Within LAK on r2SCAN geometries, a Ga atom (bonded to 4 O; 3.40 Å from the defect) at an O vacancy with one H 2.8 Å away (charge -1; as H on metal; the missing O was bonded to 2 Ga and 1 Zn; the metals nearest to the vacant site are Ga at 1.5 Å, Zn at 1.9 Å, Ga at 2.1 Å, Zn at 3.3 Å and Ga at 3.4 Å) in amorphous gallium-zinc oxide (1:1 Ga:Zn) (remark: such values missed their lab check; a learned potential made the glass; metals trap two of the electrons) is found to have a quadrupole coupling C_Q of ⁷¹Ga of -15.9 MHz.